Simulation summary

monoclinic ordered Ge0.5Si0.5O2 (P21) / mBJ / hole mass (harmonic mean over directions) 3.759 m_e
tetragonal Cd7S5Se2 (I-4m2), sheared by +2.25% between the [001] and [110] axes / DFT-LDA / hole mass (harmonic mean over directions) 0.199 m_e